{"compound": "Li3Mg2Mo3O8", "space_group": "I213", "method": "r²SCAN+U", "formation energy [eV/atom]": -2.3}
{"compound": "ScCa3", "space_group": "I-43m", "method": "DFT (r2SCAN)", "formation energy [eV/atom]": 0.1}
{"compound": "BaSrAlNbO6", "space_group": "F-43m", "method": "DFT (r2SCAN)", "formation energy [eV/atom]": -3.3}
{"compound": "La3V4Fe3", "space_group": "P63/mmc", "method": "DFT (r2SCAN)", "formation energy [eV/atom]": 0.2}
{"compound": "WZn3As4", "space_group": "P3m1", "method": "r²SCAN+rVV10", "formation energy [eV/atom]": 0.1}
{"compound": "MoSbO5", "space_group": "P21/c", "system": "NM calculation", "method": "r²SCAN+rVV10", "formation energy [eV/atom]": -1.8}
{"compound": "BaB5O7N", "space_group": "P21", "method": "DFT (r2SCAN)", "formation energy [eV/atom]": -2.6}
{"compound": "V2RuO5", "space_group": "P1", "method": "r²SCAN+U", "formation energy [eV/atom]": -2.0}
{"compound": "SnGeSiS6", "space_group": "Fdd2", "method": "r²SCAN+rVV10", "formation energy [eV/atom]": -0.5}
{"compound": "CrIn2Te4", "space_group": "P-3m1", "method": "r²SCAN+rVV10", "formation energy [eV/atom]": -0.4}
{"compound": "Ga2Ni3As", "space_group": "Pnma", "method": "DFT (r2SCAN)", "formation energy [eV/atom]": -0.3}
{"compound": "Mg9N2Te6", "space_group": "I-43m", "method": "r²SCAN+rVV10", "formation energy [eV/atom]": -0.8}
{"compound": "Ga5Ca4As", "space_group": "P3m1", "method": "DFT (r2SCAN)", "formation energy [eV/atom]": -0.8}
{"compound": "Pd5CaC3", "space_group": "P-3m1", "method": "DFT (r2SCAN)", "formation energy [eV/atom]": 0.0}
{"compound": "Be3WN4", "space_group": "P-43m", "method": "DFT (r2SCAN)", "formation energy [eV/atom]": -1.0}
{"compound": "RhPt3O5", "space_group": "P2/m", "method": "r²SCAN+rVV10", "formation energy [eV/atom]": -0.6}